AgZnAlS3 in Cm by PET-OMAD-S (machine-learned potential) -> E_form -0.76 eV atom⁻¹
triclinic Ba₄Ra₂As₃I₃ in No. 2 by DFT (r2SCAN) -> E_form -1.78 eV atom⁻¹
rhombohedral Y₂InS in No. 166 by DFT (r2SCAN) -> E_form -1.45 eV atom⁻¹
cubic RbKF₂ in No. 225 by DFT-PBEsol -> E_form -2.64 eV atom⁻¹